Q: What does LDA give for HgSSeZn in #156?
A: The formation enthalpy is -0.5 eV per atom.

Q: What does PET-OMAD-S (machine-learned potential) give for Al5GaN6 in #123?
A: The formation enthalpy is -1.2 eV per atom.

Q: What does PET-MAD-S 1.6 (machine-learned potential) give for LiBaGaF6 in P-31m?
A: The formation enthalpy is -3.1 eV per atom.

Task: estimate the PET-OMat-S (machine-learned potential) result for Cd2Pb2SnTe5 in #160.
Answer: formation enthalpy -0.3 eV per atom

Q: What does PBE+U give for Al7Bi4CoO18 in #3?
A: The formation enthalpy is -2.7 eV per atom.

Q: What does r2SCAN+D3(BJ) give for Ti4SSe7 in P3m1?
A: The formation enthalpy is -1.2 eV per atom.

Q: What does PBEsol give for CoHfSi in #216?
A: The formation enthalpy is -0.6 eV per atom.

Task: estimate the LDA result for calcium nitride chloride in #164.
Answer: formation enthalpy -2.0 eV per atom

Q: What does PBEsol give for CaCdPt5Zn5 in #156?
A: The formation enthalpy is -0.4 eV per atom.

Task: estimate the PBE result for Mn2Te4Zn in #227.
Answer: formation enthalpy -0.2 eV per atom

Task: estimate the r²SCAN result for Li2CdSiTe4 in I-4.
Answer: formation enthalpy -0.6 eV per atom

Task: estimate the PBE result for WC-type HfS in P-6m2.
Answer: formation enthalpy -1.5 eV per atom

Q: What does PET-OMat-S (machine-learned potential) give for Ge6Mn3V3Y in #183?
A: The formation enthalpy is -0.4 eV per atom.

Q: What does optB86b-vdW give for AlBi3O6 in #146 (remark: doubtful: it includes the strain energy of another functional's geometry)?
A: The formation enthalpy is -1.7 eV per atom.

Q: What does PBE give for NbO6Pb2Ti in #25?
A: The formation enthalpy is -2.1 eV per atom.

Task: estimate the LDA result for GaO10Sb4V in #8 (remark: doubtful: it includes the strain energy of another functional's geometry).
Answer: formation enthalpy -1.7 eV per atom

Task: estimate the MS2 result for TaMo3SeTe7 in P3m1 (remark: doubtful: it includes the strain energy of another functional's geometry).
Answer: formation enthalpy -0.4 eV per atom

Q: What does r²SCAN give for Ge7Pb in #25?
A: The formation enthalpy is 0.1 eV per atom.

Task: estimate the PBEsol result for CCr2N2Ta in #38 (remark: doubtful: it includes the strain energy of another functional's geometry).
Answer: formation enthalpy -0.8 eV per atom

Q: What does PBE give for Ge2O6TiZr in #99?
A: The formation enthalpy is -2.2 eV per atom.

Q: What does SevenNet-l3i5 (machine-learned potential) give for MnRu3B2C2 in P-6m2?
A: The formation enthalpy is 0.1 eV per atom.

Q: What does PBEsol give for AlGaLa2O6 in #123?
A: The formation enthalpy is -3.1 eV per atom.

Q: What does SevenNet-0 (machine-learned potential) give for AlN3Sc2 in #164?
A: The formation enthalpy is -1.7 eV per atom.

Q: What does revTPSS give for BrCuO2Pb2 in #166 (remark: doubtful: it includes the strain energy of another functional's geometry)?
A: The formation enthalpy is -0.8 eV per atom.

Q: What does r²SCAN give for CdO3V in #65?
A: The formation enthalpy is -1.8 eV per atom.

Q: What does PBEsol give for AlIn in #65?
A: The formation enthalpy is 0.2 eV per atom.

Q: What does SevenNet-0 (machine-learned potential) give for NaLaSn2O6 in I-42m?
A: The formation enthalpy is -2.1 eV per atom.

Q: What does r2SCAN+rVV10 give for BiFe6Ga in #187 (remark: doubtful: it includes the strain energy of another functional's geometry)?
A: The formation enthalpy is 0.1 eV per atom.

Q: What does PBE give for CrMoN in #129?
A: The formation enthalpy is -0.3 eV per atom.

Task: estimate the PBE result for LaO6RbSrW in #216.
Answer: formation enthalpy -2.6 eV per atom

Task: estimate the PBEsol result for Sn2PbSi5 in Cmm2.
Answer: formation enthalpy 0.2 eV per atom

Q: What does PBEsol give for Cd3Mg5Se8 in #16?
A: The formation enthalpy is -1.0 eV per atom.